| Compound | Symmetry | Case | Method | Remark | Result |
|---|---|---|---|---|---|
| Pt3Ga2 | P-3m1 | - | HSE | doubtful: it includes the strain energy of another functional's geometry | E_form -0.58 eV/atom |
| Fr3Na2AgSbP | No. 160 | - | GGA-PBEsol | - | cell volume per atom 34.9 Å³ per atom |
| Sr2CdPBi | Cmc21 | - | GGA-PBEsol | doubtful: the gap is so narrow that the bands may be inverted | direction-averaged hole mass mh (harmonic mean) 0.086 m_e |
| Ba2MnB2O6 | No. 12 | spins ferromagnetic | LDA+U | - | largest atomic spin magnetic moment 4.609 Bohr magnetons |